{"formula": "InGaZnO4 (amorphous, quench rate = 270 K/ps)", "case": "O atom (bonded to 2 Ga and 1 Zn; to 2 Ga and 2 Zn without the defect; 2.29 Å from the defect) at an O vacancy (charge +2; the missing O was bonded to 1 In, 2 Ga and 1 Zn; nearest metals Ga at 2.1 Å, In at 2.2 Å, Ga at 2.3 Å, Zn at 2.4 Å and Ga at 3.6 Å)", "xc": "HSE06 on r2SCAN geometries", "remark": "such values missed their lab check; a learned potential made the glass", "¹⁷O QCC (C_Q) [MHz]": 6.38}